Computed values

crystal & system & functional & remark & result \\
\hline
OH-terminated amorphous HfO$_2$ (6.7 OH nm⁻²) & reaction O-[C3H9Si]* + HfCp(OMe)3 → O-Hf(C5H5)(OMe)2* + [C3H9Si]OMe (HfCp(OMe)3 = (cyclopentadienyl)trimethoxohafnium) at a full inhibitor layer of (dimethylamino)trimethylsilane (bound by SiMe3(NMe2) + H* → SiC3H9* + C2H7N; 2.5 per nm²), 1.19 nm² cell, gas at 10 Pa & transition-state theory on optB88-vdW//r2SCAN+rVV10 & not checked against measurements; from a constrained structure, not a true saddle; one patch of a glass that a learned potential made; with estimated vibrations & base-10 logarithm of the unimolecular rate constant from the adsorbed state in s⁻¹ at 250 °C -5.3 \\
clean copper (111) surface & reaction [C8H17O3P]H* + RuO4 → [C8H17O3P]RuO3(OH)* at a full inhibitor layer of octylphosphonic acid (bound by OctPO3H2 → PC8H18O3* + ½ H2; 5.4 per nm²), less one molecule per cell,, 1.48 nm² cell & optB88-vdW//r2SCAN+rVV10 & not checked against measurements; the reference layer relaxed to a lower form & adsorbed-product state energy with respect to the isolated reactants -1.67 eV \\
bare TiN(100) surface & bis(ethylcyclopentadienyl)ruthenium adsorbed on a full inhibitor layer of benzaldehyde (bound by benzaldehyde → benzaldehyde*; 2.2 per nm²), 1.78 nm² cell, gas at 10 Pa & transition-state theory on r2SCAN+rVV10 & not checked against measurements; with estimated vibrations & log10 of the equilibrium site occupancy (fraction of sites) by the intact molecule at 250 °C, neglecting reactions -6.7 \\
OH-terminated amorphous SiO$_2$ (4.1 OH nm⁻²) & reaction Mo(MeCp)(CO)2(NO) → Mo(MeCp)(CO)(NO)* + CO (Mo(MeCp)(CO)2(NO) = dicarbonyl(methylcyclopentadienyl)(nitrosyl)molybdenum) at a full inhibitor layer of bis(dimethylamino)dimethylsilane (bound by SiMe2(NMe2)2 + H* → SiC4H12N* + C2H7N; 2.1 per nm²), less one molecule per cell,, 1.45 nm² cell & rev-vdW-DF2//r2SCAN+rVV10 & not checked against measurements; one patch of a glass that a learned potential made; the reference layer relaxed to a lower form; the slab has a lower form & ΔE$_{TS}$ (vs. separated reactants) 1.48 eV; activation energy E$_a$ referenced to the adsorbed state 2.14 eV; ΔE‡ shift of the TS level by the inhibitor (inhibited − uninhibited, best site on each) 0.58 eV; adsorbed-product state energy with respect to the isolated reactants 1.45 eV; E(separated products) − E(separated reactants) 1.39 eV \\
clean ruthenium (0001) surface & tetrakis(dimethylamido)hafnium adsorbed on a full inhibitor layer of chlorotrimethylsilane (bound by SiMe3Cl → SiC3H8Cl* + ½ H2; 2.5 per nm²), less one molecule per cell,, 1.57 nm² cell & optB88-vdW//r2SCAN+rVV10 & not checked against measurements; the inhibitors move aside, over an unknown barrier & energy of molecular adsorption, with negative values meaning bound -2.05 eV \\
clean tungsten (110) surface & reaction [C6H5N]H* + Ta(NtBu)(NMe2)3 → [C6H5N]Ta(NtBu)(NMe2)2* + HNMe2 (Ta(NtBu)(NMe2)3 = (tert-butylimido)tris(dimethylamido)tantalum) at a full inhibitor layer of aniline (bound by aniline → C6H6N* + ½ H2; 2.7 per nm²), 1.48 nm² cell, gas at 10 Pa & transition-state theory on rev-vdW-DF2//r2SCAN+rVV10 & not checked against measurements; with estimated vibrations & base-10 logarithm of the per-site net rate in s⁻¹ at 150 °C, assuming no competing reactions -12.8; base-10 logarithm of the per-site net rate in s⁻¹ at 250 °C, assuming no competing reactions -11.7; base-10 logarithm of the per-site net rate in s⁻¹ at 350 °C, assuming no competing reactions -10.9 \\